DFT results

BaGa2Sn2 (#139) by r²SCAN → shear modulus 19.9 GPa, Young's modulus 52.5 GPa, Poisson ratio 0.32, density 6.34 g/cm³, hydrostatic bulk modulus 47.7 GPa, universal anisotropy index 2.2